Simulation summary

Formula, Symmetry, Method, Result
InSb (100) [F-43m]/PbS (100) [Fm-3m], -, r2SCAN+rVV10, work of separation 0.490 J m⁻²; minimum interfacial distance 2.66 Å; interface dipole 0.672 eV
Ba3Mo2O9, "R-3m, #166", DFT (r2SCAN), mass density 6.28 g/cm3; E_compound − E_competing phases 18 meV per atom; E_coh 5.83 eV/atom
I4/mcm Ir3Si(001) on Cmce Bi2TeO6(010), -, r2SCAN+rVV10, minimum interfacial distance 1.69 Å; interface dipole -0.515 eV
TiTaC2, "R-3m, #166", DFT (r2SCAN), shear elastic modulus 223 GPa; Young's modulus E 536 GPa